Calculated properties

Compound & Case & Functional & Remark & Result \\
\hline
amorphous InZnO_x (In/Zn = 1/1) & In atom (bonded to 6 O; 3.74 Å from the defect) at an O vacancy (charge 0; the missing O was bonded to 1 In and 3 Zn; nearest metals Zn at 1.5 Å, Zn at 1.7 Å, Zn at 1.7 Å, Zn at 2.7 Å and In at 3.0 Å) & DFT-r2SCAN & such values missed their lab check, which had only other elements; a learned potential made the glass; it may ionize in a larger cell; includes a lasting rearrangement of the glass & ¹¹⁵In quadrupole coupling C_Q (eQV_zz/h) -140 MHz; asymmetry ηQ of the quadrupole coupling tensor 0.85 \\
amorphous InGaZnO4 & In atom (bonded to 6 O; to 5 O without the defect; 3.36 Å from the defect) at an O vacancy (charge +2; the missing O was bonded to 1 In, 1 Ga and 1 Zn; nearest metals Zn at 2.0 Å, Ga at 2.3 Å, In at 2.5 Å, Ga at 3.1 Å and Ga at 3.3 Å) & LAK on r2SCAN geometries & such values missed their lab check, which had only other elements; a learned potential made the glass & ¹¹⁵In quadrupole coupling C_Q (eQV_zz/h) 122 MHz \\
amorphous oxide with a metal composition of In:Ga:Zn = 3:1:2 & In atom (bonded to 5 O at 2.05 to 2.31 Å), undefected host, quenched structure no. 5 & LAK on r2SCAN geometries & such values missed their lab check, which had only other elements; a learned potential made the glass & ¹¹⁵In quadrupole coupling C_Q (eQV_zz/h) -276 MHz \\
amorphous In-Zn oxide (In:Zn = 2:1) & In atom (bonded to 5 O; to 4 O without the defect; 3.57 Å from the defect) at an O vacancy (charge +2; the missing O was bonded to 3 In; nearest metals In at 2.2 Å, In at 2.2 Å, In at 2.8 Å, In at 3.3 Å and In at 3.6 Å) & LAK on r2SCAN geometries & such values missed their lab check, which had only other elements; a learned potential made the glass; includes a lasting rearrangement of the glass & ¹¹⁵In quadrupole coupling C_Q (eQV_zz/h) -216 MHz \\
amorphous oxide with a metal composition of In:Ga:Zn = 2:1:1 & In atom (bonded to 5 O at 2.11 to 2.19 Å), undefected host, quenched structure no. 3 & LAK on r2SCAN geometries & such values missed their lab check, which had only other elements; a learned potential made the glass & ¹¹⁵In quadrupole coupling C_Q (eQV_zz/h) 259 MHz \\
amorphous In-Ga-Zn oxide (In:Ga:Zn = 4:1:1) & In atom (bonded to 5 O; 3.44 Å from the defect) at an O vacancy holding one H (charge -1; as H on metal; the missing O was bonded to 4 In; nearest metals Ga at 1.7 Å, In at 1.7 Å, In at 1.8 Å, In at 3.2 Å and Zn at 3.6 Å) & DFT-r2SCAN & such values missed their lab check, which had only other elements; a learned potential made the glass; it may ionize in a larger cell; metals trap two of the electrons, and in HSE06 such forms are almost never as stable as charge +1 & ¹¹⁵In quadrupole coupling C_Q (eQV_zz/h) 169 MHz; asymmetry ηQ of the quadrupole coupling tensor 0.71 \\
amorphous oxide with a metal composition of In:Ga:Zn = 5:1:3 & In atom (bonded to 5 O and 1 H; to 5 O without the defect; 1.89 Å from the defect) at an O vacancy holding two H (charge 0; as two H on metals; the missing O was bonded to 3 In and 1 Zn; nearest metals In at 2.0 Å, In at 2.5 Å, Zn at 2.5 Å, In at 2.7 Å and In at 2.8 Å) & HSE06 on r2SCAN geometries & such values missed their lab check, which had only other elements; a learned potential made the glass; includes a lasting rearrangement of the glass & ¹¹⁵In quadrupole coupling C_Q (eQV_zz/h) 196 MHz \\
amorphous In2O3 & In atom (bonded to 5 O at 2.13 to 2.17 Å), undefected host, quenched structure no. 4 & LAK on r2SCAN geometries & such values missed their lab check, which had only other elements; a learned potential made the glass & ¹¹⁵In quadrupole coupling C_Q (eQV_zz/h) 245 MHz \\